Calculated properties

scalar-relativistic r2SCAN run on neutral Be atom interacting with a neutral Ag atom in vacuum, lowest state found, referenced to the free atoms (remark: not checked against measurements) finished: interatomic potential energy U(r) at r = 0.4 Å = 757.4 eV, interatomic potential energy U(r) at r = 0.45 Å = 549.0 eV, interatomic potential energy U(r) at r = 0.5 Å = 409.1 eV, interatomic potential energy U(r) at r = 0.6 Å = 241.2 eV, interatomic potential energy U(r) at r = 0.7 Å = 147.1 eV, interatomic potential energy U(r) at r = 0.8 Å = 88.97 eV
scalar-relativistic r2SCAN run on an isolated pair of neutral Sr atoms, lowest electronic state found, relative to the separate atoms (remark: not checked against measurements) finished: interatomic potential energy U(r) at r = 3.5 Å = 0.293 eV, interatomic potential energy U(r) at r = 3.75 Å = 0.096 eV, interatomic potential energy U(r) at r = 4 Å = -0.090 eV
scalar-relativistic MP2 run on neutral Tc atom interacting with a neutral Pb atom in vacuum, lowest state found, referenced to the free atoms (remark: not checked against measurements; lacks spin-orbit coupling, which matters here; less sure, as one determinant describes the pair poorly) finished: interatomic potential energy U(r) at r = 1.5 Å = 37.14 eV, interatomic potential energy U(r) at r = 2 Å = 2.079 eV
scalar-relativistic ωB97M-V run on neutral Ne atom interacting with a neutral Pd atom in vacuum, lowest state found, referenced to the free atoms (remark: not checked against measurements) finished: interatomic potential energy U(r) at r = 0.5 Å = 909.3 eV, interatomic potential energy U(r) at r = 0.6 Å = 502.3 eV, interatomic potential energy U(r) at r = 0.7 Å = 294.6 eV, interatomic potential energy U(r) at r = 0.8 Å = 181.3 eV, interatomic potential energy U(r) at r = 0.9 Å = 114.7 eV, interatomic potential energy U(r) at r = 1 Å = 73.02 eV
scalar-relativistic Hartree-Fock run on neutral H atom interacting with a neutral Zn atom in vacuum, lowest state found, referenced to the free atoms (remark: not checked against measurements) finished: interatomic potential energy U(r) at r = 1.2 Å = 0.862 eV, interatomic potential energy U(r) at r = 1.3 Å = 0.002 eV, interatomic potential energy U(r) at r = 1.4 Å = -0.488 eV
scalar-relativistic MP2 run on neutral F atom interacting with a neutral Sb atom in vacuum, lowest state found, referenced to the free atoms (remark: not checked against measurements) finished: interatomic potential energy U(r) at r = 0.2 Å = 8435.2 eV, interatomic potential energy U(r) at r = 0.25 Å = 5192.2 eV, interatomic potential energy U(r) at r = 0.3 Å = 3416.2 eV, interatomic potential energy U(r) at r = 0.35 Å = 2380.2 eV, interatomic potential energy U(r) at r = 0.4 Å = 1715.6 eV, interatomic potential energy U(r) at r = 0.45 Å = 1248.9 eV
scalar-relativistic ωB97M-V run on an isolated pair of neutral Rb and In atoms, lowest electronic state found, relative to the separate atoms (remark: not checked against measurements) finished: interatomic potential energy U(r) at r = 0.3 Å = 10742.9 eV, interatomic potential energy U(r) at r = 0.35 Å = 7333.3 eV, interatomic potential energy U(r) at r = 0.4 Å = 5160.3 eV, interatomic potential energy U(r) at r = 0.45 Å = 3638.4 eV, interatomic potential energy U(r) at r = 0.5 Å = 2646.7 eV, interatomic potential energy U(r) at r = 0.6 Å = 1516.0 eV
scalar-relativistic CCSD(T) run on neutral Rb atom interacting with a neutral Mo atom in vacuum, lowest state found, referenced to the free atoms (remark: not checked against measurements) finished: interatomic potential energy U(r) at r = 1 Å = 201.0 eV, interatomic potential energy U(r) at r = 1.1 Å = 131.4 eV, interatomic potential energy U(r) at r = 1.2 Å = 86.98 eV, interatomic potential energy U(r) at r = 1.3 Å = 58.07 eV, interatomic potential energy U(r) at r = 1.4 Å = 39.19 eV, interatomic potential energy U(r) at r = 1.5 Å = 26.67 eV